DFT results

compound	symmetry	case	method	remark	result
amorphous In-Ga-Zn oxide (In:Ga:Zn = 10:1:1)	-	O atom (bonded to 3 In; to 4 In without the defect; 1.88 Å from the defect) at interstitial H (charge -1; as a hydroxyl; nearest metals In at 2.4 Å, In at 2.5 Å, In at 2.6 Å, In at 2.9 Å and In at 3.1 Å)	r²SCAN	such values missed their lab check; a learned potential made the glass; it may ionize in a larger cell; metals trap two of the electrons, and in HSE06 such forms are almost never as stable as charge +1	nuclear quadrupole coupling constant C_Q of ¹⁷O 1.81 MHz; EFG asymmetry parameter η 0.44
gaseous MnH(CO)5	-	name: pentacarbonylhydridomanganese	ωB97M-V without VV10//ωB97X-D3(BJ)	-	total dipole moment 0.36 D
amorphous SiO₂ with 4.1 OH/nm²	-	reaction [C4H7O2]* + Hf(NMe2)4 → NMe2* + [C4H7O2]Hf(NMe2)3 (Hf(NMe2)4 = tetrakis(dimethylamido)hafnium) at a full inhibitor layer of butanoic acid (bound by nPrCOOH + OH* → C4H7O2* + H2O; 3.4 per nm²), lateral cell area: 1.45 nm²	rev-vdW-DF2//r2SCAN+rVV10	not checked against measurements; an unconfirmed saddle; one patch of a glass that a learned potential made; the slab has a lower form	ETS − E(separated reactants) 0.85 eV; energy barrier with respect to the adsorbed state 1.60 eV
wurtzite AlN	-	Mg_{Al}–O_{N}, most stable geometry for each charge state	HSE06	not checked against measurements	defect relaxation volume in charge state +1 at EF = E_VBM 3.9 Å³; relaxation volume of the defect with charge +1, electron chemical potential at the CBM 10.9 Å³; dΔE_f/dε for (001) in-plane biaxial strain (positive in tension), q = +1, εF = 0 at the VBM -48 meV/%; strain derivative of the defect formation energy for uniaxial stress along [100] (tensile strain positive), charge state +1, EF at the VBM, minimum over defect orientations -19 meV/%; max. dE_f/dε over orientations (uniaxial stress ∥ [100], tensile ε > 0, q = +1, EF = E_VBM) -14 meV/%
the gas-phase dissociative electron attachment e⁻ + TiI3 → TiI2 + I⁻	-	-	ωB97M-V//ωB97X-D3(BJ)	not checked against measurements	thermodynamic threshold energy at 0 K -0.31 eV
Si_ad on Si-terminated RuSi(210) (CsCl type)	-	ideal surface with the energetically preferred termination	r²SCAN	not checked against measurements; this ideal face wouldn't be stable in equilibrium	effective formation energy at 300 °C relative to the stoichiometric bulk crystal -0.59 eV
In,Ta-codoped polar orthorhombic ZrO₂ (Pca2₁) with 3.12% In and 3.12% Ta on the cation sites	-	fully relaxed, one Zr₃₀InTaO₆₄ SQS, lowest unconstrained polarization switching pathway found for 32 f.u.	r2SCAN+rVV10	-	volume per cation site (TS) 33.91 Å³; calculated band gap (at the transition state) 4.39 eV
first transition state in the aqueous cleavage of the Si-N bond of Si(OH)3-NH2 (a cluster model of silicon nitride) by water	-	2 further explicit waters, in pure water, associative path; at this point: Si-O forms and 2 H transfers	B3LYP-D4/C-PCM	-	Si(central)–N(leaving) bond length 1.933 angstrom; unsigned wavenumber of the imaginary mode 1005 cm-1; internuclear distance of the nascent Si–O bond 1.962 angstrom; attack angle relative to the bond to the leaving group 177 deg
cubic BAs	-	C_{B} center, uncharged, spin magnetic moment 1 μB	GGA-PBEsol	rough, as its electronic state depends on the k-points; sensitive to a small gap between the defect's levels	k_stretch(C–As) for the 4 nearest As atoms 5.2 eV/Å²
formation of [MoO₃(C₂H₃O₂)(OH)]²⁻ and H⁺ from [MoO₃(C₂H₃O₂)]⁻ and H₂O in water	-	ligand, in any protonation state: acetate	ωB97M-V/C-PCM//B3LYP-D4 with no outer waters and a literature proton hydration energy	the same calculation in ωB97M-V/SMD missed its lab check	−log₁₀ Ka (T = 25 °C) 12.4
gaseous BMe2⁻	-	anion of: dimethylboron	ωB97M-V//ωB97X-D3(BJ)	-	2S+1 (ground state) 1
AlH(CH₃) on Al-terminated θ-CuAl₂(001) with 21.9 preadsorbed Cu atoms per nm²	-	simulation cell of 1.46 nm² in the surface plane	rev-vdW-DF2	the surface itself rearranges; a bond is so stretched that an adsorbate may be little more than its pieces; the layer rearranges into a lower form than its reference; an adsorbed state may be short-lived; the layer has a lower arrangement that the search missed; the layer is metastable	net atoms-in-molecules (AIM) charge of the adsorbate 0.66 e; ΔWF on adsorption -0.01 eV; highest-frequency harmonic mode of the adsorbate 3018 cm-1
zinc-blende GaAs	F4̄3m, no. 216	V_{As}–V_{Ga}, charge -1, spin 1/2, about Cs symmetry, nucleus: Ga with 4 As at 2.45 to 2.47 Å, 4.07 Å from the atom with the most spin	r2SCAN on HSE06 geometries	this charge is never the stable one; the isotropic part lacks core polarization; in a test radical the isotropic part was over 25% off the all-electron value	isotropic hf interaction constant a of ⁶⁹Ga 82.1 MHz; b(⁶⁹Ga) (axial hf term, A∥ = a + 2b) 5.72 MHz
amorphous In-Zn oxide (In:Zn = 1:3)	-	O atom (bonded to 1 In and 3 Zn; 3.15 Å from the defect) at interstitial H (charge -1; as H on metal; nearest metals Zn at 1.7 Å, Zn at 1.7 Å, In at 2.6 Å, Zn at 2.8 Å and Zn at 3.0 Å)	HSE06 on r2SCAN geometries	such values missed their lab check; a learned potential made the glass; usually not the lowest form at this charge; includes a lasting rearrangement of the glass	nuclear quadrupole coupling constant C_Q of ¹⁷O -2.08 MHz
(0001)-oriented α-Al₂O₃ with a hydroxylated surface (15.3 bridging OH sites/nm²)	-	band of the O-H stretch of OH bonded to two Al (the higher in wavenumber of 2 such; 3 modes per cell) at the reacting site before the step O-H* + SiMe2(NMe2)2 → O-SiMe2(NMe2)* + HNMe2, lateral cell size 1.4 nm²	GGA-PBEsol	not checked against measurements	absolute IR intensity A per cell (E-field perpendicular to the surface) 35 km/mol
Si DB with three O nearest neighbours near the Si(001)/SiO₂ interface (model #3)	-	3.6 Å into the a-SiO₂ from interface 2	HSE06	one site in one model	spin-only total magnetic moment of the supercell, charge state -1 0.00 μ_B; nearest-neighbor distance of the Si atom, to O, charge state -1 1.73 angstrom; IAO charge of the Si atom, charge state -1 0.82 e
the aqueous equilibrium [Y(NH3)(H2O)7]³⁺ ⇌ [Y(NH3)(OH)(H2O)6]²⁺ + H⁺	-	-	ωB97M-V/SMD//B3LYP-D4 with no outer waters and a literature proton hydration energy	this method missed its lab check; the method's mean absolute error on like measurements is 4.1 log units	−log₁₀ Ka (T = 25 °C) 7.3; ΔrG° at 25 °C 41.6 kJ/mol
pristine Mo(110)	-	surface Mo atom (bonded to H and 10 Mo, and to Si of the adsorbate; 0.1 Å above the adsorbate-free surface's top heavy atom; one of 2 alike) beside intact adsorbed SiH3(NiPr2), coverage 0.89 × 10¹⁴ cm⁻²	r2SCAN+rVV10	at best metastable, as a reacted form is lower	bond length d(Mo-H) 1.82 angstrom; shortest Mo–Mo bond 2.70 angstrom; longest Mo–Mo bond 3.15 angstrom; length of the Mo-Si bond to the adsorbed species 2.54 angstrom
amorphous Si₃N₄ with surface densities of 4.3 NH₂ and 4.3 NH per nm²	-	reaction [C11H19O2]* + HfCl4 → Cl* + [C11H19O2]HfCl3 at a full inhibitor layer of 2,2,6,6-tetramethyl-3,5-heptanedione (enol) (bound by Hthd + NH2* → C11H19O2* + NH3; 1.7 per nm²), less one molecule per cell,, lateral cell area: 1.16 nm²	HSE06-D3(BJ)//r2SCAN+rVV10	not checked against measurements; its edge-sharing tetrahedra may be unusually reactive; one patch of a glass that a learned potential made; the reference layer relaxed to a lower form; the slab has a lower form	ETS − E(separated reactants) 0.49 eV; energy barrier with respect to the adsorbed state 2.71 eV; reaction energy from the separated reactants to the adsorbed products -1.64 eV; reaction energy from the separated reactants to the separated products -0.43 eV
gas-phase dissociative ionization e⁻ + Cu(acac)(NH3) → Cu(acac)⁺ + NH3 + 2 e⁻	-	acac: acetylacetonato	PBE0-D3(BJ)//ωB97X-D3(BJ)	not checked against measurements; the double hybrid and the other functionals disagree	thermodynamic threshold energy at 0 K 8.67 eV
cleavage of iodine from surface-bound MoI₂, with MoI and I both staying adsorbed, on tetragonal MoSi₂(112) terminated by silicon	-	-	optB88-vdW//rev-vdW-DF2	the same calculation in rev-vdW-DF2 missed its lab check	reaction barrier measured from the adsorbed reactant 0.35 eV
heavily doped SiGe (F-43m) with 3.12% substitution of Si by N ([N] = 7.3×10²⁰ cm⁻³)	-	atomically ordered alloy, neutral dopants on a regular lattice, r2SCAN cell of the dopant-free crystal, SOC off	LAK on r2SCAN geometries	not checked against measurements	calculated doping-induced band gap change between the host-like band edges 0.074 eV
ScNiC₂	P4/nmm, no. 129	r2SCAN lattice parameters and atomic positions	r2SCAN + Boltzmann transport with a constant mean free path	not checked against measurements	orbital MR (B ⊥ I, Bλ = 100 T nm, three-axis average) 0.78 %; orbital MR (B ⊥ I, Bλ = 1000 T nm, three-axis average) 23 %; longitudinal Lorentz-force magnetoresistance Δρ/ρ0 (three-axis mean, B × mean free path = 100 T nm) 0.44 %; longitudinal Lorentz-force magnetoresistance Δρ/ρ0 (three-axis mean, B × mean free path = 1000 T nm) 9.5 %
ordered Hf₀.₅Zr₀.₅O₂	P1̄, no. 2	Na_{Zr} center, alloy with ordered site occupancies	r²SCAN	this charge state isn't settled	shortest Na–O separation, defect charge +1 2.05 angstrom; displacement of Na from the lattice site in charge state +1 0.71 angstrom; shortest Na–O separation, defect charge -1 2.18 angstrom; displacement of Na from the lattice site in charge state -1 0.21 angstrom; shortest Na–O separation, defect charge -2 2.21 angstrom; displacement of Na from the lattice site in charge state -2 0.06 angstrom